Simulation summary

The (100) surface of KNi2Se2 (I4/mmm) (3.9 Å film) was studied in DFT (PBEsol), where its DOS near EF (about ±0.2 eV) equals 0.785 states/eV per atom.
Within DFT (PBE), β-ZrSi (No. 63) is found to have a DOS near EF (about ±0.4 eV) of 0.336 states/eV per atom.
A sheet of rhombohedral Sn3SeS5 (No. 146) (2 layers thick) was studied in PBE+D3(BJ) (remark: doubtful), where its EA equals 5.3 eV.
A sheet of rhombohedral BiSbSeTe2 (No. 160) (thickness 1 layer) was studied in r2SCAN+D3(BJ) (remark: doubtful), where its EA equals 4.6 eV.
Within HSE06 hybrid DFT, cubic PbF2 (111) (d_slab = 6.9 Å) is found to have an ionization energy of 7.6 eV.
Within PBE+D3(BJ), S_{i}^× in hexagonal WSSe (No. 187) (24-atom supercell, referenced to the pure elements) is found to have a formation energy of 2.7 eV.
A neutral Mg interstitial in MgZnSSe (P3m1) (48-atom cell) was studied in vdW-DF-cx, where its net magnetic moment of the simulation cell (spin only) equals 0.000 μB and its maximum local spin moment equals 0.000 μB.
Within HSEsol, LuScTa2O8 (Cm) is found to have a calculated band gap of 5.2 eV.